First-principles data

[r²SCAN] magnesium selenide (MgSe) in No. 215: magnetic moment = 0.00 μB per atom
[r2SCAN+U] YNiBO4 in No. 62: density = 5.42 g/cm³, energy above competing phases = 98 meV/atom
[PBEsol+DMFT at 600 K with a fixed double counting] Sr3Ti2VN6 in No. 59, double counting: fixed, bands: pbesol, kelvin: 600: magnetic ions' share of the states at the poorer edge of the gap by DMFT, taken as 0 if there is no gap or a wide band sets it = 0.00 %
[a photovoltaic cell's simulation (drift-diffusion, with G0W0's gap and AMSET on r2SCAN's bands)] chalcopyrite CdSiAs2 in I-42d, light: lamp, lifetime: 1, gap: G0W0, bands: semilocal: cell efficiency under the lamp = 21.4 %, open-circuit voltage under the lamp = 0.61 V, short-circuit current per watt under the lamp = 471 mA/W, fill factor under the lamp = 74 %
[PET-OMat, harmonic, on a structure that the potential relaxed and DFT didn't] Gd2RuO5 in No. 12: lowest optical phonon at Γ (negative if imaginary) by a learned potential = 99 cm⁻¹, highest phonon at Γ without the LO shift by a learned potential = 631 cm⁻¹, lowest phonon among the waves that double the cell (negative if imaginary) by a learned potential = 46 cm⁻¹, most imaginary phonon (negative, or 0 if there is none) by a learned potential = 0 cm⁻¹, top of the phonon spectrum by a learned potential = 634 cm⁻¹, mean phonon frequency by a learned potential = 305 cm⁻¹
[r²SCAN] Ti5SiSb2 in I4/mcm: magnetic moment = 0.00 μB per atom
[r2SCAN+D4] sulphur (S) in No. 142, (310) surface: ionization energy = 5.81 eV
[PBEsol] MgTi2VN4 in R-3m: volume = 9.2 Å³ per atom